Simulation summary

PBEsol ΔSCF on r²SCAN geometries gives the Ga_Zr-Ga_Zr complex in monoclinic ZrO2 [P21/c] (charge -2, atom: Ga with 5 O at 1.92 to 2.06 Å, part of the defect) (remark: such values missed their lab check, which had only other elements) a Ga 2p core-level binding energy shift relative to substitutional Ga on the Zr site in charge state -1 of -0.10 eV.
r²SCAN ΔSCF on HSE06 geometries predicts that a Ga atom (bonded to 3 N at 1.86 to 1.91 Å; 1.3 Å from the defect's centre; 1.0 Å into the GaN from the interface at the Ga face (0001) of GaN) at a Ga dangling bond (backed by three N) with added Cl (charge +2; 0.1 Å into the amorphous SiO2 from the interface at the Ga face (0001) of GaN) in a stack of SiO2 on polar-face GaN (remark: atoms' shifts narrowly missed their lab check; one small model of the interface; the passivant doesn't stay bonded at the defect; the defect has rebonded away from its first site) has a Ga 2p binding energy shift referenced to the average in the interior of defect-free GaN of 1.69 eV.